DFT results

When a substitutional Mg impurity at the In site in InPd2Yb2 (P4/mbm, tetragonal) (substituted fraction x = 1/6) is calculated with PET-OMat-S (machine-learned potential) (remark: doubtful: it relaxed to a cell whose proportions differ from the given one's by over 8%), the substitution energy E_sub is 0.3 eV.
When a substitutional Cd dopant (site 1 of 2) in Zn (R-3m, rhombohedral) (with 8.33% cadmium) is calculated with DFT-HSE06 (remark: doubtful: the result may owe much to the strain of another method's geometry), the DOS near EF (about ±0.4 eV) is 0.184 states/eV per atom.
We ran DFT-r2SCAN on Mn substituting for Sn in Ca2SnO4 (Pbam) (1 in 8) and found that its substitution energy E_sub is -0.1 eV.
We ran vdW-DF on Ir2Ti (Cmmm, orthorhombic) and found that its atomic volume is 15 Å³/atom.
We ran PBEsol+D3 on a substitutional Cd impurity at the Zn site in As3SbSn2Zn2 (C2, monoclinic) (substituted fraction x = 1/8) (remark: doubtful: it includes the strain energy of another functional's geometry) and found that its substitution energy E_sub is 0.2 eV.
When Cu2La4O (I4/mmm, tetragonal) is calculated with SevenNet-0 (machine-learned potential) (remark: doubtful: it relaxed to a cell whose proportions differ from the given one's by over 8%), the GH is 13.91 GPa, the Young's modulus (Voigt–Reuss–Hill average) is 38.40 GPa, the elastic constant C11 is 92.27 GPa, the elastic constant C12 is 56.60 GPa, the elastic constant C13 is 34.20 GPa and the elastic constant C33 is 65.11 GPa.
We ran HISS+SOC on an isolated sheet of BGaNP (C2/m, monoclinic) (number of layers: 5) and found that its computed bandgap energy is 2.5 eV.
We ran DFT-PBEsol on the (010) ordered Mg0.25Cd0.75Te surface (Cm, monoclinic) (t_film = 4.6 Å) and found that its VBM depth below vacuum is 5.7 eV.
When Si4TaW (P4/mmm, tetragonal) is calculated with DFT-r2SCAN, the a is 3.236 Å, the lattice constant c is 7.980 Å, the calculated density is 9.483 g/cm^3, the average nearest-neighbor distance is 2.628 Å and the smallest interatomic separation is 2.606 Å.
We ran OFR2 on Ga substituting for Al (site 2 of 4) in Hf3NbAl8 (Cm) (1 in 24) and found that its DOS near EF (about ±0.4 eV) is 0.410 states/eV per atom.
We ran r²SCAN+SOC on LaPt4Zn6 (P-6m2, hexagonal) and found that its DOS near EF (about ±0.4 eV) is 0.344 states/eV per atom.
We ran DFT (LDA) on the (11-20) ordered AlP0.5As0.5 surface (R-3m, rhombohedral) (t_film = 7.2 Å) and found that its DOS near EF (about ±0.2 eV) is 0.092 states/eV per atom.
We ran DFT-r2SCAN on a neutral S vacancy defect (site 2 of 5) in Mg2Pb4S5Se (Pmm2, orthorhombic) (24-atom cell, chemical potentials of the pure elements) and found that its E_form is 2.8 eV.
We ran DFT-HSE06 on Zr8MoWGe6 (I-42m) and found that its formation energy per atom is -0.8 eV per atom.
When Au3In5Sn (Imm2, orthorhombic) is calculated with DFT-r2SCAN, the atomic volume is 24 Å³/atom.
When In3MgPrPt (Pmma, orthorhombic) is calculated with MACE-MPA-0 (machine-learned potential), the incompressibility is 68 GPa.